First-principles data

Q: What does PET-OMAD-S (machine-learned potential) give for CuAu-ordered Ga$_2$AsP?
A: The ΔE$_{mix}$ vs. F-43m GaP and F-43m GaAs is 6.130 meV per atom.